{"formula": "Pca2₁ HfO2:N (3.12% anion-site substitution, 1.56% of O sites vacant for charge compensation)", "case": "epitaxial (001) film, -2% in-plane biaxial strain, Hf32O61N2 supercell, single domain, 1 = long axis, 3 = direction of P with fluorite as reference", "xc": "GGA-PBEsol", "remark": "not checked against measurements", "piezoelectric modulus d33,f of a laterally clamped film along the surface normal [pm/V]": -1.15}